DFT results

- MgRu5Ga6 in Immm: DFT-r2SCAN CIE L* 76, redness (a*) 1, CIELAB b* 5, C* (CIELAB color) 6
- Y4IrPd2 in R-3m: DFT-r2SCAN CIE L* 74, redness (a*) 4, CIELAB b* 6, C* (CIELAB color) 7
- Nb2MoRh in P4/mmm: DFT-r2SCAN CIE L* 85, redness (a*) 0.00, CIELAB b* 6, C* (CIELAB color) 6
- Ir3Ge7 in Im-3m: DFT-r2SCAN CIE L* 75, redness (a*) 1, CIELAB b* -4, C* (CIELAB color) 4
- Sc2FePd in P4/mmm: DFT-r2SCAN CIE L* 76, redness (a*) 4, CIELAB b* 8, C* (CIELAB color) 8
- antiperovskite Ti3TlN: DFT-r2SCAN CIE L* 77, redness (a*) -4, CIELAB b* -2, C* (CIELAB color) 5
- YRhAg in P6_3/mmc: DFT-r2SCAN CIE L* 80, redness (a*) 0.00, CIELAB b* 0.00, C* (CIELAB color) 0.00
- ordered CaHg0.75Cd0.25 in R-3m: DFT-r2SCAN CIE L* 82, redness (a*) 8, CIELAB b* 6, C* (CIELAB color) 10
- Mn2CuAl3 in P4/mmm: DFT-r2SCAN CIE L* 79, redness (a*) 3, CIELAB b* 1, C* (CIELAB color) 3
- SrCaGa4 in Immm: DFT-r2SCAN CIE L* 74, redness (a*) 4, CIELAB b* 17, C* (CIELAB color) 17
- AuSn3 in I-42m: DFT-r2SCAN CIE L* 91, redness (a*) 0.00, CIELAB b* 0.00, C* (CIELAB color) 0.00
- Cu6AgGa in P-6m2: DFT-r2SCAN CIE L* 88, redness (a*) 4, CIELAB b* 11, C* (CIELAB color) 12